DFT results

When the etch step (*O)2SiF2 + CHF3(g) → (*O)SiF3 + *OCHF2 (CHF3 breaking the Si-O back bond; once the site has reacted with 1 HF) on a-SiO₂ with a surface fluorine concentration of 4.1 at./nm² (1.45 nm² slab cell, reaction at the Si with starting bonds of 1.56 and 1.57 Å to F and 1.60 and 1.60 Å to O, of which the 1.60 Å one is cleaved) is calculated with HSE06-D3(BJ)//r²SCAN+rVV10 (remark: not checked against measurements; one patch of a glass that a learned potential made; one site of one small amorphous model; the surface is metastable, as it has a lower form), the reactant adsorption energy (negative if bound) is -0.27 eV, the reaction energy from separated reactants to product is -0.27 eV and the reaction energy at the most favourable site found (product relative to separated reactants) is -0.29 eV.